{"formula": "rhombohedral InYN2", "sg": "R-3m, #166", "xc": "PBEsol", "remark": "doubtful", "static dielectric constant ε0": 45}
{"formula": "trigonal ScInN2", "sg": "P3m1, #156", "xc": "PBE", "static dielectric constant ε0": 13}
{"formula": "CsSnAs", "sg": "P63mc", "xc": "PBEsol", "remark": "doubtful", "static dielectric constant ε0": 14}
{"formula": "NaO3Br", "sg": "R3m", "xc": "PBEsol", "static dielectric constant ε0": 8, "experiment": "NaO3Br (P213): static permittivity = 5.7 (298 K, at 1 kHz, constant stress)"}
{"formula": "trigonal Mg2SrSb2", "sg": "P-3m1, #164", "xc": "PBEsol", "static dielectric constant ε0": 16}
{"formula": "tetragonal InAlAg2Te4", "sg": "I-4, #82", "xc": "PBEsol", "remark": "doubtful", "static dielectric constant ε0": 13}
{"formula": "trigonal ZnMgSe2", "sg": "P3m1, #156", "xc": "PBEsol", "static dielectric constant ε0": 9}
{"formula": "Li8TeO3", "sg": "Pm-3m", "xc": "PBEsol", "static dielectric constant ε0": 94}
{"formula": "monoclinic InSc2Na3S6", "sg": "C2/m, #12", "xc": "PBEsol", "static dielectric constant ε0": 16}
{"formula": "monoclinic InAl2Cu3O6", "sg": "C2/m, #12", "xc": "PBEsol", "static dielectric constant ε0": 9}
{"formula": "GaP", "xc": "PBEsol", "static dielectric constant ε0": 13, "experiment": "static permittivity = 11.1 (zincblende, 298 K)"}
{"formula": "cubic AgLi3Br4", "sg": "Pm-3m, #221", "xc": "PBEsol", "static dielectric constant ε0": 17}
{"formula": "tetragonal Al2GaP2As", "sg": "I-4m2, #119", "xc": "PBEsol", "static dielectric constant ε0": 12}